Q: What does HSE06 give for tetragonal Ca2Sr2Sb2O (space group I4/mmm, No. 139)?
A: The calculated band-gap energy is 1.45 eV.

Q: What does G0W0 with spin-orbit coupling give for trigonal BiGeSbO6 (space group P312, No. 149)?
A: The calculated band-gap energy is 3.79 eV.

Q: What does r2SCAN give for Sc5P3 (space group P63/mcm)?
A: The calculated band-gap energy is 0.00 eV.

Task: estimate the HSE06 result for orthorhombic Zn2GeSiN4 (space group Pmn21, No. 31).
Answer: calculated band-gap energy 3.49 eV

Task: estimate the HSE06 result for orthorhombic ordered MgSe0.5S0.5 (space group Pna21, No. 33).
Answer: calculated band-gap energy 4.00 eV

Task: estimate the DD-r²SCANH with spin-orbit coupling result for monoclinic Al2Zn2S5 (space group C2, No. 5).
Answer: calculated band-gap energy 4.76 eV

Q: What does TASK give for orthorhombic InSiP (space group Imm2, No. 44)?
A: The calculated band-gap energy is 1.64 eV.

Task: estimate the HSE06 result for tetragonal BiAl2As (space group P-4m2, No. 115).
Answer: calculated band-gap energy 0.79 eV

Task: estimate the DD-r²SCANH with spin-orbit coupling result for monoclinic BiSrO3 (space group P21/c, No. 14).
Answer: calculated band-gap energy 1.31 eV

Task: estimate the HSE06 result for orthorhombic Zn2CdTe3 (space group Imm2, No. 44).
Answer: calculated band-gap energy 1.97 eV

Task: estimate the r2SCAN result for IrB (space group P-6m2).
Answer: calculated band-gap energy 0.00 eV

Task: estimate the HSE06 result for monoclinic Mo3As2O12 (space group P21/c, No. 14).
Answer: calculated band-gap energy 4.29 eV

Q: What does an optimally tuned hybrid with spin-orbit coupling give for tetragonal SnCd2SiP4 (space group I-4, No. 82)?
A: The calculated band-gap energy is 1.95 eV.

Task: estimate the HSE06 result for CuInTeS (space group I212121).
Answer: calculated band-gap energy 0.78 eV

Task: estimate the r2SCAN result for PaV3O6 (space group R3).
Answer: calculated band-gap energy 0.29 eV

Q: What does an optimally tuned hybrid with spin-orbit coupling give for monoclinic SnOHCl (space group C2/m, No. 12)?
A: The calculated band-gap energy is 4.15 eV.

Task: estimate the r²SCAN+U+rVV10 result for trigonal CrHoTeO6 (space group P-31c, No. 163) (remark: 4f levels left out).
Answer: calculated band-gap energy 3.18 eV

Task: estimate the HSE06 result for AgScW2O8 (space group C2/m).
Answer: calculated band-gap energy 4.23 eV

Task: estimate the DD-r²SCANH with spin-orbit coupling result for Be2GeSiN4 (space group I-4).
Answer: calculated band-gap energy 5.57 eV

Q: What does HSE06 give for orthorhombic Pd3SrO6 (space group Cmmm, No. 65)?
A: The calculated band-gap energy is 1.03 eV.

Q: What does DD-RSH-CAM with spin-orbit coupling give for rhombohedral Sr6BiAlB6O18 (space group R-3, No. 148)?
A: The calculated band-gap energy is 6.07 eV.

Task: estimate the an optimally tuned hybrid with spin-orbit coupling result for orthorhombic Zn2CdMg2Se5 (space group Imm2, No. 44).
Answer: calculated band-gap energy 3.10 eV

Q: What does HSE06 give for hexagonal CeBaN2 (space group P63/mmc, No. 194)?
A: The calculated band-gap energy is 1.49 eV.

Q: What does DD-RSH-CAM with spin-orbit coupling give for monoclinic Sr3Si2As4 (space group C2/c, No. 15)?
A: The calculated band-gap energy is 1.62 eV.